Computed values

Crystal & Symmetry & System & Method & Remark & Result \\
\hline
skutterudite LaOs₄As₁₂ & - & neutral missing As atom (V_As), 34-atom cell & GGA-PBEsol & - & DOS within ~0.4 eV of E_F 0.220 states/eV per atom \\
WIrRh₂ & No. 38 & neutral Rh antisite on the W site (Rh_W) (site 1 of 2), 32-atom cell & GGA-PBEsol & - & DOS within ~0.4 eV of E_F 0.813 states/eV per atom \\
CsZn₂BO₃Cl₂ & No. 155 & neutral missing Cs atom (V_Cs), 36-atom cell & r²SCAN & - & mean outward relaxation of the nearest neighbours around the defect 0.010 angstrom; maximum host-atom displacement 0.052 angstrom \\
La₅AgPb₃ & No. 193 & Ba-for-La substitution (Ba_La) (14-fold site), 1 in 20 & r²SCAN & - & DOS within ~0.4 eV of E_F 0.873 states/eV per atom \\
ZrRu₂Sn & No. 123 & neutral Sn antisite on the Zr site (Sn_Zr), 32-atom cell & r²SCAN+rVV10 & - & calculated electronic gap between occupied and empty levels 0.000 eV \\
LaRu₂AlInB & No. 99 & - & r²SCAN & - & mass per unit volume 7.702 g/cm^3; avg. NN distance r_NN 2.419 angstrom; Al–neighbour distance averaged over the 6 closest atoms 2.646 angstrom; In–neighbour distance averaged over the 6 closest atoms 2.808 angstrom \\
Ca₂Pd₂Bi & No. 15 & (010) face, 8.5 Å film & MACE-MPA-0 (machine-learned potential) & - & surface energy 0.65 J/m2 \\
Al₂PSb & No. 122 & (110) face, 10.3 Å film & HSE & - & calculated minimum vertical band gap 1.608 eV \\
MoGeSi & No. 129 & (100) face, 6.8 Å film & HISS & doubtful: it includes the strain energy of another functional's geometry & surface energy 2.35 J/m2 \\
Ni₃Au₂CuSn₆ & No. 164 & - & PET-OMat-S (machine-learned potential) & - & volume 19.5 Å3/atom \\
CsRbPdSe₂ & No. 12 & - & r²SCAN & - & m_e* 0.80 m₀ \\
Mg4PdAl & I422 & (100) surface, 13.4 Å film & r²SCAN+rVV10 & - & vacuum work function 3.59 eV \\
VRhSb & F-43m & - & r²SCAN & - & DOS within ~0.2 eV of E_F 0.686 states/eV per atom; mean Fermi speed 1.970 10⁵ m/s; electron spin polarization in an energy window around E_F 99.30 %; highest spin moment of any atom 1.266 Bohr magnetons \\
La₆P₅S & No. 12 & (010) face, 12.6 Å film & r²SCAN+D4 & - & vacuum work function 2.90 eV \\
CdHg₄Te₅ & No. 119 & (100) face, 9.2 Å film & GGA-PBEsol & - & ionisation energy 4.95 eV \\
La2TaNbO8 & C2 & neutral Ar interstitial, 24-atom cell & B3PW91 & - & calculated widest DOS gap near the Fermi level E_F 5.218 eV; calculated electronic gap between occupied and empty levels 5.218 eV \\